Simulation summary

carbon dioxide [Pnma, No. 62], pressure: 3 GPa
functional: TPSS
calculated smallest direct gap: 7.272 eV

LaCuSb2O7Cl [P4/mmm], at 6 GPa
functional: HSE06
largest spin moment on one atom: 0.779 μB

ordered BeS<sub>0.5</sub>Se<sub>0.5</sub> [I-42d, No. 122], (100) plane strained biaxially by -1%
functional: DD-RSH-CAM
calculated band gap: 4.01 eV

Zr<sub>3</sub>TaGa<sub>2</sub>C<sub>2</sub> [P-3m1, No. 164]
functional: PET-OMat-S (machine-learned potential)
bulk modulus: 132 GPa

ordered CdSn<sub>0.5</sub>Si<sub>0.5</sub>P<sub>2</sub> [I-4, No. 82]
functional: PET-OMAD-S (machine-learned potential)
bulk modulus: 72 GPa

Pt<sub>3</sub>Ir<sub>2</sub>PdNi<sub>6</sub> [Pmm2, No. 25]
functional: HSE06
remark: doubtful: the cell isn't fully relaxed
calculated band gap: 0.00 eV

MnAu<sub>2</sub>Ga [Fm-3m, No. 225], in the MnRh<sub>2</sub>Ga lattice
functional: r2SCAN
density of states within about 0.2 eV of the Fermi level: 0.315 states/eV per atom
mean Fermi velocity: 9.447 10⁵ m/s
spin polarisation near the Fermi level: -20.93 %
shear modulus (Hill average): 37.83 GPa
elastic constant C12: 288.7 GPa
elastic constant C44: 110.8 GPa

C<sub>2</sub>H<sub>6</sub>Br<sub>5</sub>SeTa [Cmc2<sub>1</sub>, No. 36]
functional: r²SCAN+rVV10+SOC
volume: 19.6 Å³ per atom

ordered Ge<sub>1.5</sub>Si<sub>1.5</sub>N<sub>4</sub> [R3, No. 146]
functional: GW (G0W0@r²SCAN)
calculated smallest direct gap: 5.277 eV

TaV<sub>5</sub>Rh<sub>2</sub> [P-4m2, No. 115], (001) plane strained biaxially by +1%
functional: PET-OMAD-S (machine-learned potential)
volume: 13.9 Å³ per atom

CsHgTlCl<sub>6</sub> [P312, No. 149], +1% [11-20] uniaxial strain
functional: HSE06
lattice constant c: 7.748 Å
density: 3.878 g/cm³
mean distance to the nearest neighbour: 2.710 Å
shortest distance from Hg to its first shell of neighbours: 2.662 Å
longest distance from Hg to its first shell of neighbours: 2.729 Å
mean transverse strain: -0.472 %

ReFe<sub>2</sub>Al [F-43m, No. 216]
functional: r2SCAN
volume: 12.9 Å³ per atom

Sr<sub>2</sub>ZrNi<sub>3</sub>Sb<sub>4</sub> [P-4m2, No. 115]
functional: PBEsol
elastic constant C33: 130.3 GPa
elastic constant C44: 29.30 GPa
Poisson's ratio (Hill average): 0.330
longitudinal speed of sound in a polycrystal: 4.217 km/s
transverse speed of sound in a polycrystal: 2.124 km/s
elastic Debye temperature: 253.6 K

CrNi<sub>6</sub>Sn [P4/mmm, No. 123]
functional: PET-OMat-S (machine-learned potential)
remark: without LO-TO splitting
highest zone-center phonon frequency: 278 cm⁻¹

NiAg2CuIn2 [P3m1]
functional: r2SCAN
calculated band gap: 0.00 eV

TiCr<sub>2</sub>VC<sub>2</sub> [P6<sub>3</sub>/mmc, No. 194]
functional: PET-OMat-S (machine-learned potential)
formation energy: -0.26 eV per atom

Sc5GaTe4 [I4/m]
functional: r2SCAN
density of states within about 0.2 eV of the Fermi level: 0.492 states/eV per atom

Ca<sub>4</sub>Ga<sub>6</sub>O<sub>12</sub>S [I-43m, No. 217]
functional: r2SCAN
density: 3.359 g/cm³
mean distance to the nearest neighbour: 1.955 Å
lattice constant a: 9.258 Å
mean distance from the Ca site to its 3 nearest neighbours: 2.256 Å

wolframite-type zinc tungstate, (010) plane strained biaxially by +2%
functional: GAM
remark: doubtful
hole mass (harmonic mean over directions): 2.142 m_e

Cr2C [I4/mcm]
functional: PBEsol+DMFT
largest lasting moment of a d shell in the paramagnet: 0.194 μB
largest instantaneous moment of a d shell: 1.881 μB
mass enhancement of the quasiparticles: 1.243

YSi2 [P6/mmm]
functional: HSE06
density of states within about 0.2 eV of the Fermi level: 0.552 states/eV per atom
mean Fermi velocity: 7.501 10⁵ m/s

La2PdCuSb2O2 [P-4m2]
functional: PBEsol
volume: 19.6 Å³ per atom

CsNiO<sub>2</sub> [Cmcm, No. 63], spin polarisation off
functional: PBEsol
calculated band gap: 0.00 eV

Zr<sub>2</sub>GeC MAX phase [P6<sub>3</sub>/mmc, No. 194]
functional: r2SCAN
formation energy: -0.94 eV per atom